| crystal | symmetry | case | theory | remark | energy of formation [eV] |
|---|---|---|---|---|---|
| trigonal CoCuSnBi | P3m1, no. 156 | point defect Vac_Cu⁰, 36-atom cell, from the pure elements | HSE06 | doubtful: it includes the strain energy of another functional's geometry | 0.6 |